Calculated properties

Within r²SCAN+SOC, the (100) surface of In4GaAs5 (I-4) (19.0 Å film) (remark: doubtful: it includes the strain energy of another functional's geometry) is found to have a γ_surf of 0.90 J/m^2.